Calculated properties

Compound; Symmetry; Case; Functional; Remark; Result
Ge6Mo2W(010) surface; Immm; thickness t = 4.1 Å; optB88-vdW; doubtful: it includes the strain energy of another functional's geometry; E_surf 1.3 J m⁻²
N3WY(100) surface; Ama2; thickness t = 7.5 Å; r2SCAN meta-GGA; -; valence band maximum below the vacuum level 4.6 eV